First-principles data

DFT-r2SCAN gives the (11-20) surface of MgZn2N2 (P-3m1) (5.0 Å film) (remark: doubtful: the gap is so narrow that the bands may be crossed or inverted) a calculated smallest direct gap of 0.060 eV. DFT-PBEsol gives Ag2ClBr (No. 42) a volume of 30.0 Å³ per atom. DFT-PBEsol predicts that a (101) film of Mg3Zr4 (about 9 Å thick ({771} on the underlying cubic axes)) has a lattice constant a of 3.040 Å, a lattice constant b of 33.89 Å, a mean distance to the nearest neighbour of 2.963 Å and a height between the outermost atoms of 8.139 Å. r2SCAN+rVV10 predicts that selenium replacing oxygen (site 4 of 6) in zirconium tungstate (No. 31) (on 1 of 32 sublattice sites) (remark: doubtful: it includes the strain energy of another functional's geometry) has a substitution energy of 2.90 eV. rMS-RPBEl predicts that Ti3Zr5N8 (No. 123) has a density of states within about 0.4 eV of the Fermi level of 0.371 states/eV per atom. DFT-HSE06 predicts that a neutral tellurium monovacancy (site 3 of 6) in Cd5Mg2STe6 (No. 8) (supercell size: 28 atoms) has a calculated widest gap near the Fermi level of 1.659 eV and a calculated gap between filled and empty levels of 1.659 eV. DFT-PBEsol predicts that the BaSrCdPBi (010) surface (No. 36) (d_slab = 17.0 Å) has a surface energy of 0.84 J/m². DFT-r2SCAN gives the (100) surface of Au3SbBi2 (Cmcm) (13.6 Å film) a work function of 4.24 eV. vdW-DF3-opt1 predicts that a neutral selenium-on-tellurium antisite defect (site 7 of 7) in Zn7HgSeTe7 (No. 6) (pure-element reservoirs, 32-atom supercell) (remark: doubtful: it includes the strain energy of another functional's geometry) has a defect formation energy of -0.25 eV. PBEsol+D3 gives a neutral gallium monovacancy in Ga2Na2SSe3 (No. 5) (supercell size: 48 atoms) a net spin moment of the cell of 1 μB and a largest spin moment on one atom of 0.339 μB. DFT-r2SCAN predicts that a thin (110)-oriented layer of Ga2ZnY3 (≈10 Å thick, Ga → Al substitution at the outermost Ga sites) has a work function of 3.50 eV. HISS gives the (001) surface of Cd4SnSe5 (I4/mmm) (14.2 Å film) (remark: doubtful: this k-mesh is coarse for a metal) a work function of 4.33 eV.